Simulation summary

Formula  Space group  Theory  ΔE_f [eV atom⁻¹]
monoclinic Ca₆S₅  #12  HSE06 hybrid DFT  -2.08